formula; system; method; remark; result
CH3CHCHN(CH3)CH3 adsorbed on Ni/Si-terminated NiSi(010) (axes b < a < c); -; r²SCAN+rVV10//rev-vdW-DF2; the same calculation in rev-vdW-DF2 missed its lab check; "energy of adsorption (negative = exothermic) -2.39 eV; E_f [CH4(g)/NH3(g)/H2(g) reference] 3.26 eV"
ZrCp(NMe2)3 adsorbed on fluorinated bixbyite In2O3(111), with 3.4 bridging F per nm²; coverage 0.56 per nm², intact; rev-vdW-DF2//r²SCAN+rVV10; "not checked against measurements; a bond of the surface opens"; adsorption energy, defined as E(adsorbate/surface) − E(surface) − E(free adsorbate) -2.10 eV
Hf(NEtMe)4 adsorbed on Si0.5Ge0.5(100), with OH on each dimer's Si and H on its Ge, on alternate sides of the row; coverage 0.41 per nm², intact; ωB97M-V//r²SCAN+rVV10; "not checked against measurements; one random arrangement of the alloy; at best metastable, as a reacted form is lower in r2SCAN+rVV10"; adsorption energy, defined as E(adsorbate/surface) − E(surface) − E(free adsorbate) -1.05 eV
RuCp2 adsorbed on bare Ru(10-10); coverage 1.09 per nm², intact; vdW-DF2; "the same calculation in r2SCAN+rVV10 missed its lab check; at best metastable, as a reacted form is lower in r2SCAN+rVV10"; adsorption energy, defined as E(adsorbate/surface) − E(surface) − E(free adsorbate) -0.68 eV
CH3 adsorbed on Al/Sc-terminated Al3Sc(111) precovered with 2.5 (MeCp) per nm²; 2.03 nm² cell; optB88-vdW//rev-vdW-DF2; "the same calculation in rev-vdW-DF2 missed its lab check on clean surfaces; the surface itself rearranges; may include a further rebuilding of the surface"; energy of adsorption (negative = exothermic) -1.92 eV
additional adsorbed Cl atom on PtSi(011) (setting b < a < c) with Si termination and a precoverage of 5.1 Cl per nm²; 1.58 nm² cell; optB88-vdW//rev-vdW-DF2; "the same calculation in rev-vdW-DF2 missed its lab check on clean surfaces; the surface itself rearranges; the layer rearranges into a higher form than its reference, and a lower one may exist"; "energy of adsorption (negative = exothermic) -2.47 eV; ΔE_ads relative to the clean surface (positive = weaker adsorption) 1.32 eV"
AlH2(acac) adsorbed on Co(0001); acac: acetylacetonate; r²SCAN+rVV10//rev-vdW-DF2; "the same calculation in rev-vdW-DF2 missed its lab check; some starts fell apart, so it may be short-lived"; "energy of adsorption (negative = exothermic) -2.02 eV; formation energy relative to Al(s), CH4(g), H2O(g) and H2(g) 2.91 eV"
acetic acid adsorbed on TiN(111), with a full layer of F in the places of the next N; coverage 1.08 per nm², intact; r²SCAN+rVV10; "not checked against measurements; an idealized termination"; adsorption energy, defined as E(adsorbate/surface) − E(surface) − E(free adsorbate) -0.34 eV